Calculated properties

r2SCAN+rVV10 predicts that non-polar orthorhombic (Pbcn) ZrO2 with Sc on 12.5% of the cation sites and F on 6.25% of the anion sites (stress-free, one quasi-random Zr28Sc4O60F4 cell) has a F effective coordination number of 2.8 and an average bond length l<sub>av</sub> of F of 2.212 Å.
a collision-limit estimate on r2SCAN-D4//PBE0-D3(BJ) predicts that the gas-phase reaction Ti(C5Me5)Cl3 → Ti(C5Me5)Cl2 + Cl (remark: not checked against measurements) has an upper limit of log10 k∞ (k∞ in s⁻¹) at 200 °C of -25.9, an upper limit of log10 k∞ (k∞ in s⁻¹) at 300 °C of -18.4 and an upper limit of log10 k∞ (k∞ in s⁻¹) at 400 °C of -13.1.